Relaxed structures from a DFT study of P on B's site at the B core of the 30° Shockley partial in BP (F-43m)

They can include metastable forms and reference structures, such as a clean host or a free molecule. Learned potentials proposed many of the starting structures, and made any amorphous part.

The defect in the dipole's cell (B287P289, charge +2), relaxed in r2SCAN:
576
Lattice="17.1489 -15.7539 0.7958 16.2748 15.7539 -0.6512 0 0 12.8304" pbc="T T T"
P 10.005 7.532 -0.245
B 11.878 8.18 -0.154
B 22.992 8.192 -0.195
P 13.769 4.906 -0.102
P 19.33 4.911 -0.083
B 15.622 5.559 -0.082
B 21.167 5.575 -0.123
P 15.607 7.523 -0.094
P 21.152 7.529 -0.134
B 17.46 8.176 -0.09
P 17.467 10.138 -0.068
P 11.897 10.154 -0.132
B 13.771 10.802 -0.076
B 19.317 10.79 -0.087
P 17.538 2.289 -0.014
B 13.816 2.942 -0.048
B 19.372 2.951 -0.037
P 13.822 12.768 -0.009
P 19.343 12.753 -0.035
B 15.693 13.429 0.012
P 10.333 -0.368 0.145
P 15.787 -0.334 0.085
B 12.126 0.313 0.074
B 17.617 0.325 0.066
B 10.367 -2.344 0.242
B 21.462 -2.287 0.219
P 23.416 -5.557 0.365
B 8.578 -5.026 0.378
P 8.58 -3.114 0.373
P 25.293 -2.875 0.423
P 6.718 -5.626 0.468
B 25.288 -4.877 0.453
B 4.906 -2.348 0.573
B 27.211 -2.26 0.73
P 4.958 -0.354 0.704
B 3.176 0.332 0.787
P 32.976 -0.338 0.928
B 31.164 0.34 0.979
P 3.365 2.309 0.958
B 5.265 2.95 1.032
P 27.369 -0.29 1.097
P 5.305 4.92 1.102
B 27.601 3.03 1.234
P 27.623 4.973 1.26
B 7.188 5.548 1.257
B 9.069 8.206 1.325
P 9.143 2.238 1.43
P 25.772 2.401 1.427
P 10.961 4.898 1.424
B 23.926 5.618 1.383
P 23.921 7.557 1.382
B 11.001 2.927 1.489
B 22.13 2.974 1.515
P 16.557 4.906 1.532
P 22.098 4.933 1.469
B 12.824 5.557 1.483
B 18.401 5.561 1.521
P 12.814 7.527 1.466
P 18.384 7.521 1.51
B 14.677 8.178 1.506
B 20.229 8.175 1.481
P 14.691 10.145 1.529
P 20.23 10.129 1.498
B 16.551 10.799 1.546
P 7.674 -0.543 1.597
P 14.76 2.286 1.581
P 20.307 2.299 1.568
B 16.602 2.943 1.578
P 16.594 12.764 1.604
B 18.449 13.424 1.595
B 16.83 -12.769 1.747
P 13.023 -0.343 1.712
P 18.565 -0.332 1.674
P 24.074 -0.28 1.685
B 9.384 0.29 1.715
B 14.853 0.323 1.681
B 20.393 0.336 1.651
P 14.976 -13.43 1.757
P 16.872 -10.805 1.807
B 18.732 -10.154 1.824
P 18.746 -8.187 1.848
B 15.037 -7.529 1.843
P 15.02 -5.569 1.833
B 16.865 -4.914 1.823
P 11.288 -2.979 1.848
P 16.819 -2.952 1.777
B 13.112 -2.306 1.788
B 18.661 -2.295 1.775
B 13.189 -10.136 1.855
P 13.192 -8.181 1.872
B 20.608 -7.538 1.889
P 20.599 -5.567 1.873
B 11.32 -4.937 1.886
B 22.46 -4.906 1.932
P 22.425 -2.934 1.869
B 24.278 -2.238 1.929
P 24.353 -8.215 2.031
B 9.497 -7.559 1.97
P 9.49 -5.618 1.975
B 7.649 -2.438 1.964
B 25.76 0.538 1.983
P 26.234 -5.557 2.1
B 5.798 -4.981 2.095
P 5.81 -3.037 2.127
B 28.116 -4.928 2.253
P 28.158 -2.956 2.323
B 6.028 0.294 2.278
B 30.058 -2.315 2.395
P 2.27 -0.343 2.374
B 0.455 0.333 2.42
P 30.249 -0.336 2.56
B 28.472 0.34 2.638
P 6.215 2.258 2.628
P 28.519 2.335 2.778
B 8.131 2.865 2.942
P 8.132 4.867 2.904
B 26.698 5.622 2.884
B 24.834 3.122 2.984
P 24.839 5.022 2.975
B 10.005 5.545 2.993
P 10.005 7.534 2.962
B 22.998 8.185 3.013
P 11.959 2.274 3.141
P 23.052 2.337 3.117
P 13.766 4.904 3.106
P 19.334 4.911 3.125
B 15.621 5.559 3.126
B 21.172 5.574 3.083
P 15.607 7.523 3.113
P 21.155 7.528 3.073
B 11.876 8.185 3.054
B 17.46 8.177 3.117
P 17.47 10.14 3.138
P 11.893 10.162 3.074
B 13.767 10.804 3.134
B 19.323 10.793 3.12
B 23.082 0.358 3.223
P 17.543 2.289 3.193
B 13.811 2.939 3.161
B 19.377 2.95 3.169
P 13.813 12.771 3.199
P 19.359 12.757 3.169
B 15.684 13.43 3.223
P 17.731 -13.437 3.339
P 15.802 -0.333 3.289
P 21.297 -0.318 3.284
B 12.066 0.313 3.303
B 17.633 0.326 3.27
B 14.078 -12.757 3.385
B 19.603 -12.776 3.364
P 14.105 -10.797 3.438
P 19.652 -10.811 3.429
B 15.954 -10.146 3.42
P 15.962 -8.183 3.443
B 17.815 -7.532 3.447
P 17.8 -5.568 3.436
B 14.09 -4.918 3.436
P 14.048 -2.958 3.393
P 19.608 -2.951 3.403
B 15.882 -2.297 3.369
B 21.453 -2.281 3.425
P 10.232 -0.374 3.375
B 21.526 -10.168 3.489
P 10.428 -8.195 3.548
P 21.545 -8.192 3.509
B 12.267 -7.534 3.487
P 12.253 -5.58 3.478
B 19.653 -4.915 3.457
B 10.352 -2.33 3.454
B 23.416 -7.542 3.601
P 23.42 -5.554 3.569
B 8.553 -4.96 3.592
P 8.54 -3 3.59
P 25.305 -2.879 3.612
P 6.716 -5.621 3.678
B 25.293 -4.876 3.655
B 4.939 -2.351 3.778
B 27.234 -2.268 3.917
P 5.08 -0.373 3.886
B 25.799 0.533 3.878
B 3.25 0.322 3.966
P 27.477 -0.3 4.183
P 32.948 -0.338 4.155
B 31.13 0.337 4.201
P 3.378 2.303 4.157
B 5.272 2.941 4.229
P 5.31 4.916 4.304
B 27.615 3.035 4.405
P 25.795 2.393 4.474
P 27.627 4.974 4.455
B 7.19 5.546 4.462
B 9.068 8.207 4.533
P 9.118 2.229 4.647
P 10.956 4.893 4.633
B 23.928 5.616 4.605
P 23.922 7.555 4.604
B 10.989 2.918 4.699
B 22.128 2.974 4.72
P 16.557 4.906 4.738
P 22.098 4.932 4.682
B 12.821 5.554 4.69
B 18.401 5.561 4.728
P 12.813 7.525 4.671
P 18.383 7.52 4.717
B 14.677 8.177 4.712
B 20.227 8.173 4.688
P 14.693 10.143 4.734
P 20.227 10.126 4.708
P 24.177 -0.272 4.76
P 14.763 2.286 4.785
P 20.306 2.299 4.78
B 16.604 2.944 4.784
B 16.553 10.798 4.751
P 16.598 12.763 4.806
B 18.455 13.423 4.797
P 13.04 -0.342 4.9
P 18.557 -0.331 4.896
B 14.863 0.323 4.875
B 20.379 0.335 4.869
P 14.968 -13.432 4.966
B 16.825 -12.769 4.959
P 16.869 -10.805 5.015
B 18.73 -10.152 5.033
P 15.02 -5.569 5.041
B 16.864 -4.914 5.031
P 11.291 -2.98 5.048
P 16.818 -2.952 4.986
B 13.115 -2.306 4.99
B 18.659 -2.294 4.984
B 9.275 0.279 4.984
B 13.191 -10.134 5.058
P 13.193 -8.181 5.079
P 18.746 -8.185 5.056
B 15.037 -7.528 5.051
B 20.609 -7.535 5.097
P 20.602 -5.563 5.079
B 11.322 -4.938 5.088
B 22.466 -4.9 5.136
P 22.437 -2.925 5.067
B 24.302 -2.228 5.112
P 24.353 -8.215 5.237
B 9.497 -7.562 5.164
P 9.492 -5.621 5.162
P 26.231 -5.554 5.306
B 5.792 -4.985 5.308
B 7.623 -2.431 5.262
P 5.797 -3.044 5.354
B 28.111 -4.924 5.464
P 28.15 -2.947 5.531
B 30.044 -2.311 5.608
P 2.299 -0.344 5.558
B 0.482 0.333 5.606
B 5.913 0.312 5.552
P 7.613 -0.538 5.665
P 30.169 -0.327 5.788
P 6.19 2.27 5.85
B 28.33 0.367 5.857
P 28.478 2.343 5.98
P 8.128 4.871 6.114
B 26.704 5.612 6.086
B 8.121 2.874 6.154
B 24.888 2.976 6.161
P 24.87 4.948 6.17
B 10.003 5.545 6.201
P 10.005 7.533 6.168
B 22.992 8.192 6.218
P 11.968 2.275 6.344
P 23.072 2.321 6.31
P 13.769 4.906 6.313
P 19.33 4.911 6.332
B 15.622 5.56 6.334
B 21.167 5.574 6.289
P 15.607 7.523 6.321
P 21.153 7.528 6.281
B 11.877 8.182 6.259
B 17.46 8.176 6.325
P 17.467 10.139 6.346
P 11.897 10.156 6.276
B 13.77 10.802 6.338
B 19.317 10.79 6.329
B 23.203 0.366 6.377
P 17.539 2.289 6.401
B 13.816 2.942 6.367
B 19.372 2.951 6.375
P 13.821 12.768 6.398
P 19.343 12.753 6.38
B 15.693 13.429 6.425
P 17.74 -13.437 6.541
P 15.787 -0.334 6.5
P 21.36 -0.321 6.462
B 12.126 0.313 6.489
B 17.616 0.325 6.48
B 14.059 -12.763 6.593
B 19.61 -12.778 6.566
P 14.098 -10.8 6.644
P 19.655 -10.812 6.633
B 15.95 -10.148 6.628
P 15.961 -8.184 6.65
P 17.802 -5.568 6.642
B 14.086 -4.918 6.644
P 14.044 -2.958 6.602
P 19.612 -2.948 6.607
B 15.877 -2.297 6.577
B 21.464 -2.282 6.625
P 10.333 -0.368 6.56
B 21.528 -10.171 6.694
P 21.546 -8.194 6.715
B 12.265 -7.535 6.694
B 17.815 -7.532 6.655
P 12.248 -5.58 6.686
B 19.656 -4.913 6.663
B 10.367 -2.344 6.657
P 10.423 -8.193 6.754
B 23.417 -7.543 6.807
P 23.418 -5.554 6.776
B 8.578 -5.026 6.793
P 8.58 -3.114 6.789
P 25.293 -2.871 6.817
P 6.719 -5.626 6.884
B 25.289 -4.874 6.865
B 4.906 -2.348 6.988
B 27.21 -2.27 7.138
P 4.958 -0.353 7.12
B 3.177 0.332 7.202
P 32.975 -0.338 7.338
B 31.161 0.34 7.374
P 3.365 2.309 7.373
B 5.265 2.95 7.447
P 27.391 -0.302 7.476
P 5.306 4.92 7.517
B 27.61 3.03 7.633
P 27.624 4.975 7.668
B 7.188 5.548 7.672
B 9.069 8.204 7.74
P 9.143 2.238 7.845
P 25.773 2.429 7.798
P 10.961 4.898 7.839
B 23.928 5.615 7.782
P 23.922 7.556 7.795
B 11.001 2.927 7.904
B 22.134 2.971 7.915
P 16.557 4.906 7.947
P 22.1 4.932 7.881
B 12.824 5.558 7.897
B 18.402 5.561 7.936
P 12.814 7.527 7.88
P 18.384 7.521 7.925
B 14.677 8.179 7.921
B 20.229 8.174 7.896
P 14.691 10.145 7.943
P 20.23 10.129 7.913
P 7.674 -0.542 8.013
P 24.041 -0.294 8.047
P 14.76 2.286 7.996
P 20.309 2.299 7.979
B 16.602 2.943 7.993
B 16.551 10.799 7.961
P 16.593 12.764 8.018
B 18.449 13.424 8.01
P 13.023 -0.343 8.127
P 18.566 -0.331 8.087
B 9.384 0.29 8.13
B 14.853 0.323 8.096
B 20.396 0.336 8.05
P 14.975 -13.43 8.165
B 16.83 -12.769 8.161
P 16.871 -10.805 8.22
B 18.732 -10.154 8.238
P 15.02 -5.569 8.247
B 16.865 -4.914 8.237
P 16.819 -2.952 8.191
B 13.112 -2.306 8.203
B 18.662 -2.294 8.187
B 25.755 0.533 8.224
B 13.191 -10.136 8.267
P 13.192 -8.181 8.286
P 18.746 -8.187 8.262
B 15.037 -7.529 8.258
B 20.609 -7.538 8.304
P 20.599 -5.568 8.286
B 11.32 -4.938 8.301
B 22.461 -4.908 8.345
P 11.288 -2.979 8.263
P 22.422 -2.937 8.278
B 24.279 -2.243 8.33
P 24.353 -8.216 8.445
B 9.497 -7.561 8.382
P 9.491 -5.618 8.389
B 7.649 -2.438 8.38
P 26.234 -5.559 8.511
B 5.798 -4.981 8.51
P 5.81 -3.037 8.543
B 28.119 -4.938 8.666
P 28.165 -2.97 8.725
B 6.028 0.294 8.693
B 30.062 -2.32 8.807
P 2.27 -0.343 8.788
B 0.454 0.333 8.832
P 30.268 -0.337 8.962
B 28.488 0.348 9.023
P 6.215 2.258 9.043
P 28.524 2.345 9.184
P 8.132 4.867 9.32
B 26.703 5.623 9.295
B 8.131 2.865 9.357
B 24.829 3.128 9.375
P 24.838 5.037 9.381
B 10.005 5.544 9.408
P 10.005 7.533 9.377
B 22.998 8.184 9.426
P 23.043 2.344 9.531
P 13.766 4.904 9.521
P 19.335 4.91 9.539
B 15.621 5.559 9.541
B 21.173 5.572 9.496
P 15.607 7.523 9.528
P 21.155 7.528 9.488
B 11.877 8.182 9.469
B 17.46 8.177 9.532
P 11.895 10.158 9.49
B 13.768 10.803 9.55
B 19.322 10.793 9.535
B 23.072 0.359 9.612
P 11.959 2.274 9.556
P 17.544 2.289 9.607
B 13.81 2.939 9.576
B 19.379 2.949 9.582
P 17.47 10.14 9.553
P 13.815 12.77 9.615
P 19.359 12.757 9.584
B 15.685 13.43 9.639
P 15.803 -0.333 9.704
P 21.282 -0.322 9.69
B 12.066 0.313 9.718
B 17.635 0.326 9.684
P 17.731 -13.437 9.753
B 14.084 -12.756 9.799
B 19.603 -12.776 9.779
P 19.652 -10.811 9.843
B 15.956 -10.146 9.835
P 14.049 -2.958 9.808
P 19.604 -2.953 9.817
B 15.883 -2.297 9.783
B 21.452 -2.286 9.837
P 10.232 -0.374 9.79
P 14.107 -10.794 9.851
B 21.526 -10.168 9.904
P 15.963 -8.183 9.857
P 21.545 -8.193 9.924
B 12.269 -7.533 9.902
B 17.815 -7.532 9.862
P 12.254 -5.58 9.893
P 17.799 -5.569 9.85
B 14.091 -4.918 9.851
B 19.653 -4.917 9.871
B 10.351 -2.33 9.869
P 10.428 -8.192 9.962
B 23.417 -7.545 10.016
P 23.418 -5.557 9.983
B 8.553 -4.961 10.006
P 8.54 -3 10.005
P 25.302 -2.884 10.024
P 6.716 -5.621 10.092
B 25.296 -4.884 10.071
B 4.939 -2.351 10.193
B 27.25 -2.316 10.335
P 5.079 -0.373 10.301
P 25.797 0.508 10.266
B 3.249 0.322 10.381
P 27.664 -0.38 10.625
P 32.951 -0.337 10.569
B 31.131 0.338 10.617
P 3.378 2.303 10.572
B 5.272 2.941 10.644
P 5.31 4.916 10.72
B 27.645 3.048 10.828
P 25.789 2.559 10.937
P 27.634 4.994 10.874
B 7.19 5.545 10.877
B 9.068 8.205 10.948
P 10.956 4.892 11.048
B 23.928 5.616 11.022
P 23.921 7.558 11.019
P 9.118 2.229 11.062
B 10.989 2.918 11.114
B 22.127 2.974 11.142
P 22.097 4.934 11.098
B 12.821 5.554 11.105
B 18.402 5.561 11.143
P 12.813 7.524 11.088
P 18.383 7.52 11.132
B 14.677 8.176 11.128
B 20.228 8.173 11.103
P 20.227 10.126 11.123
P 24.019 -0.348 11.235
P 14.763 2.286 11.2
P 20.304 2.299 11.197
B 16.604 2.944 11.199
P 16.557 4.906 11.153
P 14.693 10.143 11.15
B 16.553 10.798 11.167
P 16.598 12.763 11.222
B 18.455 13.424 11.212
P 13.041 -0.342 11.315
P 18.556 -0.332 11.312
B 14.864 0.323 11.29
B 20.381 0.335 11.288
P 14.97 -13.431 11.384
B 16.827 -12.769 11.374
P 16.869 -10.805 11.43
B 18.73 -10.153 11.448
B 16.865 -4.914 11.446
P 16.818 -2.952 11.401
B 13.115 -2.306 11.405
B 18.66 -2.295 11.4
B 9.275 0.278 11.399
B 13.201 -10.13 11.474
P 13.195 -8.177 11.494
P 18.745 -8.187 11.471
B 15.039 -7.527 11.466
B 20.609 -7.538 11.512
P 15.02 -5.568 11.456
P 20.598 -5.567 11.495
B 11.322 -4.938 11.503
P 11.292 -2.98 11.463
P 22.418 -2.942 11.487
B 24.299 -2.274 11.547
B 9.498 -7.562 11.58
P 9.492 -5.62 11.578
B 22.464 -4.913 11.553
P 24.353 -8.217 11.653
P 26.231 -5.558 11.726
B 5.793 -4.986 11.723
B 7.623 -2.431 11.677
P 5.797 -3.045 11.768
B 28.114 -4.936 11.883
P 28.156 -2.966 11.968
B 30.049 -2.315 12.027
P 2.298 -0.344 11.974
B 0.481 0.333 12.024
B 5.913 0.312 11.967
P 7.613 -0.538 12.08
P 30.189 -0.328 12.219
B 28.351 0.374 12.327
P 6.19 2.27 12.265
P 28.484 2.349 12.416
P 8.128 4.87 12.53
B 26.706 5.616 12.509
B 8.121 2.874 12.569
B 24.875 2.989 12.638
P 24.866 4.965 12.599
B 10.003 5.544 12.617
P 23.061 2.326 12.739
P 11.968 2.275 12.759
P 21.347 -0.326 12.892
B 23.19 0.373 12.864
P 17.74 -13.437 12.958
B 14.065 -12.762 13.012
B 19.61 -12.778 12.981
P 19.655 -10.813 13.048
B 15.953 -10.148 13.044
P 14.044 -2.957 13.017
P 19.609 -2.95 13.025
B 15.878 -2.297 12.992
P 14.101 -10.798 13.064
B 21.528 -10.172 13.11
P 15.962 -8.184 13.066
P 21.545 -8.195 13.131
B 12.266 -7.534 13.111
B 17.815 -7.532 13.071
P 12.248 -5.579 13.102
P 17.801 -5.568 13.058
B 14.087 -4.918 13.06
B 19.655 -4.915 13.079
P 10.423 -8.189 13.172
B 23.416 -7.545 13.224
